Q: What does transition-state theory on ωB97M-V//r²SCAN+rVV10 give for the reaction [C6H5O3P]H* + MoO2Cl2 → [C6H5O3P]MoO2Cl* + HCl at a full inhibitor layer of phenylphosphonic acid (bound by PhPO3H2 + OH* → PC6H6O3* + H2O; 3.4 per nm²), less one molecule per cell, on amorphous SiO2 with 4.1×10¹⁴ OH/cm² (1.45 nm² cell, gas at 10 Pa) (remark: not checked against measurements; a chelated product may be lower; one patch of a glass that a learned potential made; the slab has a lower form; with estimated vibrations)?
A: The common logarithm of the net per-site reaction rate in s⁻¹ at 250 °C, competition from other reactions ignored is 2.2, the common logarithm of the net per-site reaction rate in s⁻¹ at 400 °C, competition from other reactions ignored is 1.8 and the common logarithm of the net per-site reaction rate in s⁻¹ at 550 °C, competition from other reactions ignored is 1.3.

Task: estimate the HSE06-D3(BJ)//r²SCAN+rVV10 result for the reaction [C4H9S]* + MoCl5 → Cl* + [C4H9S]MoCl4 at a full inhibitor layer of butanethiol (bound by BuSH + F* → C4H9S* + HF; 4.2 per nm²) on amorphous HfO2 slab terminated by 6.7 F per nm² (1.19 nm² cell) (remark: not checked against measurements; one patch of a glass that a learned potential made; the slab has a lower form).
Answer: E(adsorbed products) − E(separated reactants) -1.39 eV and ΔE_rxn (separated reactants → separated products) -0.60 eV

Q: What does ωB97M-V//r²SCAN+rVV10 give for the reaction N-H* + Ru(tmm)(CO)3 → N-Ru(CO)3(tmm·H)* (Ru(tmm)(CO)3 = tricarbonyl(trimethylenemethane)ruthenium) at a full inhibitor layer of 1,2-ethanedithiol (bound by ethanedithiol + NH2* → C2H5S2* + NH3; 3.4 per nm²) on amorphous Si3N4 film surface with NH2 and NH site densities of 4.3 and 4.3 nm⁻², respectively (1.16 nm² cell) (remark: not checked against measurements; from a constrained structure, not a true saddle; its edge-sharing tetrahedra may be unusually reactive; one patch of a glass that a learned potential made; the reference layer relaxed to a lower form; the slab has a lower form; the true top may be higher)?
A: The apparent barrier (transition state vs. separated reactants) is 1.97 eV and the inhibitor-induced shift in transition-state energy (inhibited minus uninhibited surface, each at its best site) is 1.42 eV.

Q: What does transition-state theory on optB88-vdW//r²SCAN+rVV10 give for H2 adsorbed on a full inhibitor layer of benzotriazole (bound by benzotriazole → C6H4N3* + ½ H2; 5.0 per nm²) on clean TiN(100) (1.78 nm² cell, gas at 10 Pa) (remark: r2SCAN+rVV10 missed its lab check on layers' densities and losses)?
A: The log10 of the equilibrium fractional coverage of the molecular (non-dissociated) precursor state at 250 °C, ignoring its reactions is -9.2.

Q: What does transition-state theory on rev-vdW-DF2//r²SCAN+rVV10 give for the reaction HfCp2Me2 → C12H15Hf* + H* (by C-H scission; HfCp2Me2 = bis(cyclopentadienyl)dimethylhafnium) on bare Cu(111) surface (0.88 nm² cell, gas at 10 Pa) (remark: this method missed its lab check on sticking probabilities)?
A: The log10 of the rate constant from the adsorbed state in s⁻¹ at 250 °C is 1.9, the log kb (base 10, backward reaction, s⁻¹) at 250 °C is 5.2 and the log10 of the reactive sticking coefficient at 250 °C is -9.4.

Q: What does transition-state theory on rev-vdW-DF2//r²SCAN+rVV10 give for the reaction [C3H5O]* + MoCl5 → Cl* + [C3H5O]MoCl4 at a full inhibitor layer of acetone (bound by acetone → C3H5O* + ½ H2; 4.7 per nm²) on bare W(110) (1.48 nm² cell, gas at 10 Pa) (remark: not checked against measurements; each molecule is taken to wait as the bound ion; with estimated vibrations)?
A: The Arrhenius activation energy for product desorption into the gas phase at 400 °C is 1.34 eV and the lg(k_des/s⁻¹) for gaseous product desorption, T = 400 °C is 10.2.

Task: estimate the rev-vdW-DF2//r²SCAN+rVV10 result for the reaction NiCp2 → C10H9Ni* + H* (by C-H scission; NiCp2 = bis(cyclopentadienyl)nickel) at a full inhibitor layer of aniline (bound by aniline → C6H6N* + ½ H2; 1.9 per nm²) on bare Ru(0001) surface (1.57 nm² cell) (remark: not checked against measurements; the top may be a constrained point on the way into the layer).
Answer: apparent barrier (transition state vs. separated reactants) -0.53 eV and inhibitor-induced shift in transition-state energy (inhibited minus uninhibited surface, each at its best site) 3.11 eV

Task: estimate the r²SCAN+rVV10 result for the reaction O-H* + MoO2Cl2 → O-MoO2Cl* + HCl on hydroxylated rutile-type SnO2(110) with 4.7 μ1-OH and 4.7 μ2-OH per nm² (1.29 nm² cell) (remark: sensitive to the slab's thickness).
Answer: bond distance of the new Mo-O bond in the final state 1.81 Å

Task: estimate the rev-vdW-DF2//r²SCAN+rVV10 result for the reaction MoH2(C5H5)* + H2 → MoH3* + CpH on Si(100)-(2×1), with one H on each dimer atom, carrying the product of Si-H* + MoCp2H2 → Si-MoH2(C5H5)* + CpH (1.18 nm² cell) (remark: not checked against measurements; a barrierless path may exist; a higher saddle may lie on the way; the precursor's own reaction is doubtful; the saddle covers only part of the step).
Answer: activation barrier relative to the adsorbed state 1.39 eV and apparent barrier (transition state vs. separated reactants) 1.34 eV

Task: estimate the rev-vdW-DF2//r²SCAN+rVV10 result for H2 adsorbed on a full inhibitor layer of butanoic acid (bound by nPrCOOH + OH* → C4H7O2* + H2O; 4.5 per nm²) on amorphous Al2O3 with 7.2 OH per nm² (1.11 nm² cell) (remark: r2SCAN+rVV10 missed its lab check on layers' densities and losses; one patch of a glass that a learned potential made; the reference surface relaxed to a lower form; the slab has a lower form).
Answer: energy change on adsorption of the intact molecule (negative if bound) -0.08 eV

Task: estimate the transition-state theory on r²SCAN+rVV10 result for the reaction O-H* + HfCp(NMe2)3 → O-Hf(C5H5)(NMe2)2* + HNMe2 (HfCp(NMe2)3 = (cyclopentadienyl)tris(dimethylamido)hafnium) on wurtzite CoO(0001) with 5.7 bridging OH per nm² (a model of cobalt's native oxide) (1.40 nm² cell, gas at 10 Pa) (remark: this method missed its lab check on sticking probabilities; an upper limit; no saddle was found).
Answer: log10 of the reactive sticking coefficient at 250 °C 0.0

Task: estimate the transition-state theory on r²SCAN+rVV10 result for the reaction [C4H9S]* + Ru(EtCp)2 → EtCp* + [C4H9S]Ru(EtCp) (Ru(EtCp)2 = bis(ethylcyclopentadienyl)ruthenium) at a full inhibitor layer of butanethiol (bound by BuSH → C4H9S* + ½ H2; 7.0 per nm²) on bare Rh(111) (0.99 nm² cell, gas at 10 Pa) (remark: not checked against measurements; a structure isn't fully relaxed; a surface atom is drawn up, over an unknown barrier; an inhibitor lifts off the surface, over an unknown barrier; from a constrained structure, not a true saddle; r2SCAN+rVV10's magnetism here may be an artefact; the final products' energy is unknown; with estimated vibrations).
Answer: common logarithm of the net per-site reaction rate in s⁻¹ at 150 °C, competition from other reactions ignored -57.7, common logarithm of the net per-site reaction rate in s⁻¹ at 250 °C, competition from other reactions ignored -47.0 and common logarithm of the net per-site reaction rate in s⁻¹ at 350 °C, competition from other reactions ignored -39.6

Task: estimate the r²SCAN+rVV10 result for the reaction Ru(acac)2(CO)* + H2 → RuH(acac)(CO)* + Hacac on amorphous TiO2 with 4.1 OH per nm², carrying the product of Ru(acac)2(CO)2 → Ru(acac)2(CO)* + CO (1.46 nm² cell) (remark: one patch of a glass that a learned potential made).
Answer: QTAIM charge of the reacting Ru atom at the transition state 1.24 e